Simulation summary

formula & space group & functional & result \\
\hline
Hf$_2$ScN & #164 & r²SCAN & ρ$_{calc}$ 10.16 g/cm3; energy above the convex hull of competing phases 26 meV atom⁻¹; cohesive energy per atom 6.46 eV atom⁻¹; DOS at E$_F$ 0.44 per eV per atom \\
La$_4$Si$_4$O$_5$N$_6$ & #198 & r²SCAN & ρ$_{calc}$ 5.03 g/cm3; cohesive energy per atom 6.46 eV atom⁻¹ \\
AuMn$_2$LaTe$_2$O$_{12}$ & #2 & r2SCAN+U & ρ$_{calc}$ 6.38 g/cm3; energy above the convex hull of competing phases 24 meV atom⁻¹ \\
Al$_2$Cu$_7$O$_{10}$ & #2 & r2SCAN+U+rVV10 & ρ$_{calc}$ 5.77 g/cm3; energy above the convex hull of competing phases 87 meV atom⁻¹ \\
TaWC & P4/nmm & r²SCAN & ρ$_{calc}$ 16.10 g/cm3; cohesive energy per atom 8.26 eV atom⁻¹; DOS at E$_F$ 0.49 per eV per atom \\
Nb$_6$Na$_2$C$_3$O$_6$ & #193 & r²SCAN & ρ$_{calc}$ 5.90 g/cm3; energy above the convex hull of competing phases 65 meV atom⁻¹; cohesive energy per atom 6.58 eV atom⁻¹; DOS at E$_F$ 0.22 per eV per atom \\
CmTi$_2$O$_6$ & #12 & r2SCAN+U & ρ$_{calc}$ 6.49 g/cm3; energy above the convex hull of competing phases 35 meV atom⁻¹ \\
Al$_7$PtF$_{24}$ & #2 & r2SCAN0 & ρ$_{calc}$ 4.04 g/cm3; energy above the convex hull of competing phases 29 meV atom⁻¹ \\
BiYO & #129 & r²SCAN & ρ$_{calc}$ 8.03 g/cm3; cohesive energy per atom 5.42 eV atom⁻¹; DOS at E$_F$ 0.13 per eV per atom \\
YIn7O12 & R3 & r²SCAN & ρ$_{calc}$ 6.94 g/cm3; energy above the convex hull of competing phases 33 meV atom⁻¹; cohesive energy per atom 4.82 eV atom⁻¹ \\
Cu$_5$Ba$_2$Si$_2$ & #12 & r²SCAN & ρ$_{calc}$ 5.57 g/cm3; cohesive energy per atom 3.88 eV atom⁻¹; DOS at E$_F$ 0.204 per eV per atom \\
TaLi$_3$O$_4$ & #31 & r²SCAN & ρ$_{calc}$ 4.94 g/cm3; energy above the convex hull of competing phases 42 meV atom⁻¹; cohesive energy per atom 5.67 eV atom⁻¹ \\
Mo$_3$Te$_2$O$_{15}$ & #9 & r²SCAN & ρ$_{calc}$ 5.31 g/cm3; energy above the convex hull of competing phases 18 meV atom⁻¹; cohesive energy per atom 4.80 eV atom⁻¹ \\
Zr$_4$Pb$_2$N$_3$ & #164 & r²SCAN & ρ$_{calc}$ 8.63 g/cm3; energy above the convex hull of competing phases 56 meV atom⁻¹; cohesive energy per atom 6.07 eV atom⁻¹; DOS at E$_F$ 0.28 per eV per atom \\
Hf$_3$CeO$_8$ & #1 & r²SCAN & ρ$_{calc}$ 9.43 g/cm3; energy above the convex hull of competing phases 56 meV atom⁻¹; cohesive energy per atom 7.54 eV atom⁻¹ \\
Al$_4$W$_{24}$BaGe$_2$B$_{24}$ & #111 & r²SCAN & ρ$_{calc}$ 13.06 g/cm3; energy above the convex hull of competing phases 21 meV atom⁻¹; cohesive energy per atom 6.98 eV atom⁻¹; DOS at E$_F$ 0.27 per eV per atom \\